an isolated pair of neutral Zn and Ru atoms, lowest electronic state found, relative to the separate atoms
functional: scalar-relativistic PBE0
remark: not checked against measurements
interaction energy at a separation of 1.3 Å: 34.81 eV
interaction energy at a separation of 1.4 Å: 22.73 eV
interaction energy at a separation of 1.5 Å: 14.49 eV
interaction energy at a separation of 1.6 Å: 8.998 eV
interaction energy at a separation of 1.8 Å: 3.125 eV
interaction energy at a separation of 2 Å: 0.757 eV